Task: estimate the LDA result for a neutral Sn-on-Zr antisite (site 1 of 2) in Zr2TiSn2Se10 (space group P3m1) (45-atom cell, from the pure elements) (remark: doubtful: it includes the strain energy of another functional's geometry).
Answer: ΔEf 3.8 eV

Q: What does PBEsol give for the (11-20) surface of Sr2RhGa (space group R3m) (8.6 Å film)?
A: The surface energy per unit area is 0.7 J/m2.

Task: estimate the r²SCAN+D3(BJ) result for a neutral zinc vacancy defect (site 1 of 5) in HgSeTe5Zn5 (space group Cm) (36 atoms per supercell).
Answer: computed largest eigenvalue gap in the neighborhood of the Fermi level 1.217 eV and computed gap between the highest occupied and lowest unoccupied levels 0.000 eV

Task: estimate the SevenNet-l3i5 (machine-learned potential) result for Cu substituting for Ni in Rh2PtNi (space group P4/mmm) (1 in 8).
Answer: substitution energy E_sub 0.1 eV

Task: estimate the MACE-MPA-0 (machine-learned potential) result for ScIn2GaAl3N7 (space group Cm).
Answer: incompressibility 152 GPa

Task: estimate the MS1 result for an indium substitutional on zirconium in Co7Ge6Zr4 (space group Im-3m) (1/8 substitution) (remark: doubtful: it includes the strain energy of another functional's geometry).
Answer: substitution energy E_sub 2.9 eV

Task: estimate the r²SCAN+SOC result for AgS2Y (space group P-421m).
Answer: cell volume per atom 22 Å3/atom

Q: What does TM give for Ga2NiZr6 (space group P-62m)?
A: The density of states within about 0.4 eV of the Fermi energy is 1.078 states/eV per atom.